CsVN2 in No. 227 / r2SCAN / highest phonon frequency: 1036 cm-1 / mean phonon frequency: 331 cm-1 / Debye temperature of the mean phonon frequency: 634 K / widest phonon gap: 210 cm-1 / zero point energy: 61.5 meV/atom / isochoric specific heat at 298 K: 0.370 J/(g K)
hafnium(IV) selenide in No. 166 / r2SCAN+rVV10 / highest phonon frequency: 232 cm-1 / highest longitudinal phonon frequency at gamma: 230 cm-1 / mean phonon frequency: 140 cm-1 / Debye temperature of the mean phonon frequency: 268 K / widest phonon gap: 0 cm-1 / zero point energy: 26.0 meV/atom